{"compound": "[Bi(NH3)4(H2O)4]³⁺ complex in water", "system": "distorted dodecahedral, singlet", "method": "ωB97M-V/SMD//B3LYP-D4 with no outer waters", "lowest Wiberg bond order from Bi to ammonia": 0.35, "highest Wiberg bond order from Bi to ammonia": 0.46, "lowest Wiberg bond order from Bi to water": 0.07, "highest Wiberg bond order from Bi to water": 0.17}